DFT results

Crystal; Space group; System; Theory; Remark; Surface energy [J m-2]
Zr5CuBi3; P63/mcm; (0001) surface, ending in half a plane of Zr2Cu over Zr3Bi3; DFT-r2SCAN; -; 1.3
L21 Zn2AuAg (111); -; top layer half a plane of Ag, then Zn; DFT-r2SCAN; -; 1.0
elpasolite BiNaCs2F6 (110); -; top layer half a plane of F, then Cs2NaBiF2; DFT-r2SCAN; -; 0.4
C14 Cr2Ti (10-10); P6_3/mmc, no. 194; top layer Ti2Cr, then 2 Cr; DFT-r2SCAN; -; 3.1
ZrGeO4; I41/a; (001) surface, ending in 2 O over ZrGe; DFT-r2SCAN; -; 1.1
SrCu2(BO3)2; I-42m; (001) surface, ending in half a plane of Sr over CuO; DFT-r2SCAN; -; 0.6
Ga2Ca5Sb6 (100); Pbam, no. 55; top layer Ca (out of CaGa), then Ga (out of CaGa) and Sb; r2SCAN+rVV10; -; 0.9
LaRhSn2; Cmcm; (150) surface, ending in 2 Rh over Sn; DFT-r2SCAN; -; 0.8
Ga2Ba2SiO7 (100); P2_1, no. 4; top layer half a plane of Ba, then O; DFT-r2SCAN; -; 1.0
Zn4Ca5 (010); C2/m, no. 12; top layer Zn4Ca5, then Zn4Ca5; DFT-r2SCAN; -; 0.7
MoHf2O6 (012); P-1, no. 2; top layer O, then O and Hf2MoO2; r2SCAN+U; -; 1.2
Zr6ON (10-10); R32, no. 155; top layer Zr6ON, then Zr6ON; DFT-r2SCAN; -; 2.0
Ba3Ir(CN)3; P63/m; (10-10) surface, ending in N over Ba; DFT-r2SCAN; -; 0.5
SrV2O5; Pmmn; (021) surface, ending in O over O and V; r2SCAN+U; -; 0.9
B32 InNa (111); -; top layer Na, then In; DFT-r2SCAN; -; 0.4
H5As3O10; P-1; (01-1) surface, ending in half a plane of H over H and O; r2SCAN+rVV10; -; 0.3
AuAsO4 (11-1); C2/c, no. 15; top layer O (out of AsO2), then AsO (out of AsO2) and O; DFT-r2SCAN; -; 0.5
L12 CrPt3; Pm-3m; (111) surface, ending in CrPt3 over CrPt3; DFT-r2SCAN; -; 1.9
In4Se3S2 (101); C2/m, no. 12; top layer In4Se3S2, then In4Se3S2; r2SCAN+rVV10; -; 0.4
SrAu2ZnSn; I-4m2; (112) surface, ending in Au over SrZnSn; DFT-r2SCAN; -; 0.6
LiZr2(AsO4)3; R-3c; (01-12) surface, ending in half a plane of Li over O; DFT-r2SCAN; -; 0.6
Pb4AuRb3 (010); Pmmn, no. 59; top layer half a plane of Rb, then Pb; DFT-r2SCAN; The ionisation energy lies outside the usual range, so it may be wrong; 0.2
Pr5GeSi2; I4/mcm; (110) surface, ending in half a plane of Pr2Ge2 over 2 Pr; DFT-r2SCAN; -; 1.1
InRhHfMg (100); P4mm, no. 99; top layer half a plane of MgHf, then RhIn; DFT-r2SCAN; -; 1.6
K6Na3AlSb4; P63/mmc; (10-10) surface, ending in 2 Sb over 2 K; r2SCAN+rVV10; -; 0.6
MgTeO4 (11-1); P2/c, no. 13; top layer O, then O and O; DFT-r2SCAN; -; 1.0
Ru2CeB2 (111); Fddd, no. 70; top layer Ce, then B; DFT-r2SCAN; -; 1.8
Nb2Al; P42/mnm; (100) surface, ending in Al over 2 Nb; DFT-r2SCAN; -; 2.4
CuSrTeF (101); P4/nmm, no. 129; top layer Te, then CuF; DFT-r2SCAN; -; 0.5
Ti4BaO9 (001); Pmmn, no. 59; top layer 2 O, then O; DFT-r2SCAN; -; 0.6
MoCrGa2O6 (001); C2/c, no. 15; top layer 3 O, then Ga; r2SCAN+U; -; 1.7
KSnC2O4F (101); P2_1/c, no. 14; top layer 2 O (out of 3 O), then SnC, C, O (out of 3 O) and OF; r2SCAN+rVV10; -; 0.3